Simulation summary

At the the study of a defect (r²SCAN, against HSE06's band edges) level, a Zr_Nb center in ordered Cu3Ta0.2Nb0.8S4 [P-42m] shows a defect's formation energy in mid-gap, under the growth that favours it of 0.71 eV.